Calculated properties

crystal & symmetry & method & result \\
\hline
HfCoNiGa & F-43m & DFT (r2SCAN) & nearest neighbours (Co–Ga) 2.62 Å; nearest neighbours (Hf–Co) 2.62 Å; nearest neighbours (Hf–Ni) 2.62 Å \\
monoclinic PdC$_6$N$_2$H$_{18}$Cl$_2$ & C2/m, No. 12 & r2SCAN+rVV10 & nearest neighbours (N–H) 1.02 Å; nearest neighbours (H–C) 1.09 Å; nearest neighbours (N–Pd) 2.04 Å; nearest neighbours (Pd–Cl) 2.30 Å \\
monoclinic Sn(OH)Br & C2/m, No. 12 & r2SCAN+rVV10 & nearest neighbours (O–H) 0.97 Å; nearest neighbours (Sn–O) 2.20 Å; nearest neighbours (H–Br) 2.77 Å \\
orthorhombic ordered Rb$_{0.25}$K$_{0.5}$Na$_{0.25}$Br & Cmcm & r2SCAN+rVV10 & nearest neighbours (Na–Br) 2.76 Å; nearest neighbours (K–Br) 3.18 Å; nearest neighbours (Rb–Br) 3.50 Å \\
BaPt2Cu & R-3m & DFT (r2SCAN) & nearest neighbours (Pt–Cu) 2.60 Å; nearest neighbours (Ba–Pt) 3.00 Å \\
tetragonal CuZn$_2$AlS$_4$ & I-42m, No. 121 & DFT (r2SCAN) & nearest neighbours (Al–S) 2.26 Å; nearest neighbours (Cu–S) 2.31 Å; nearest neighbours (Zn–S) 2.33 Å \\
orthorhombic YScS$_3$ & Pnma, No. 62 & DFT (r2SCAN) & nearest neighbours (Sc–S) 2.56 Å; nearest neighbours (Y–S) 2.78 Å \\
tetragonal MnPt$_9$Sn$_2$ & P4/mmm, No. 123 & DFT (r2SCAN) & nearest neighbours (Mn–Pt) 2.76 Å; nearest neighbours (Pt–Pt) 2.76 Å; nearest neighbours (Pt–Sn) 2.82 Å \\
orthorhombic Pd$_2$RhS$_4$ & Imma, No. 74 & DFT (r2SCAN) & nearest neighbours (Pd–S) 2.34 Å; nearest neighbours (Rh–S) 2.37 Å \\
C15H13Cl2NOS & P-1 & r2SCAN+rVV10 & nearest neighbours (C–H) 1.08 Å; nearest neighbours (C–O) 1.24 Å; nearest neighbours (C–C) 1.36 Å; nearest neighbours (C–N) 1.36 Å; nearest neighbours (C–Cl) 1.71 Å; nearest neighbours (C–S) 1.72 Å \\
MgGa & Pmma & DFT (r2SCAN) & nearest neighbours (Mg–Ga) 2.88 Å \\
tetragonal CaCu$_2$AlS$_4$ & I-42m, No. 121 & DFT (r2SCAN) & nearest neighbours (Al–S) 2.24 Å; nearest neighbours (Cu–S) 2.34 Å; nearest neighbours (Ca–S) 2.91 Å \\
rhombohedral K$_4$CePr$_3$S$_8$ & R-3m, No. 166 & r2SCAN+rVV10 & nearest neighbours (Ce–S) 2.87 Å; nearest neighbours (Pr–S) 2.88 Å; nearest neighbours (K–S) 3.21 Å \\
YbNb(PO4)2 & C2/m & DFT (r2SCAN) & nearest neighbours (P–O) 1.50 Å; nearest neighbours (Nb–O) 1.99 Å; nearest neighbours (Yb–O) 2.30 Å \\
trigonal LiLaRuH$_6$ & P3m1, No. 156 & DFT (r2SCAN) & nearest neighbours (Ru–H) 1.70 Å; nearest neighbours (Li–H) 2.00 Å; nearest neighbours (La–H) 2.45 Å \\
orthorhombic Ba$_2$IrCu & Amm2, No. 38 & DFT (r2SCAN) & nearest neighbours (Ir–Cu) 2.46 Å; nearest neighbours (Ba–Ir) 3.05 Å; nearest neighbours (Ba–Cu) 3.09 Å \\
cubic Pb$_2$CrTaO$_6$ & Fm-3m, No. 225 & r2SCAN+U & nearest neighbours (Ta–O) 1.98 Å; nearest neighbours (Cr–O) 1.99 Å; nearest neighbours (Pb–O) 2.81 Å \\
cubic Cu$_7$Si & Fm-3m, No. 225 & DFT (r2SCAN) & nearest neighbours (Cu–Cu) 2.53 Å; nearest neighbours (Cu–Si) 2.53 Å \\
monoclinic KPbPS$_4$ & P2$_1$/m, No. 11 & r2SCAN+rVV10 & nearest neighbours (P–S) 2.04 Å; nearest neighbours (Pb–S) 2.92 Å; nearest neighbours (K–S) 3.25 Å \\
triclinic C$_8$H$_{14}$CdCl$_2$N$_6$O$_2$ & P-1, No. 2 & r2SCAN+rVV10 & nearest neighbours (Cd–Cl) 2.45 Å \\
InIrS & Pmn21 & DFT (r2SCAN) & nearest neighbours (Ir–S) 2.32 Å; nearest neighbours (In–Ir) 2.56 Å \\
orthorhombic Bi$_2$ClF$_5$ & Immm, No. 71 & DFT (r2SCAN) & nearest neighbours (Bi–F) 2.19 Å; nearest neighbours (Bi–Cl) 3.06 Å \\
rhombohedral FeCo$_6$Pt$_{12}$ & R-3, No. 148 & DFT (r2SCAN) & nearest neighbours (Co–Pt) 2.61 Å; nearest neighbours (Fe–Pt) 2.73 Å \\
Zr2Fe3Sn & P63/mmc & DFT (r2SCAN) & nearest neighbours (Fe–Fe) 2.42 Å; nearest neighbours (Fe–Sn) 2.67 Å; nearest neighbours (Zr–Fe) 3.02 Å \\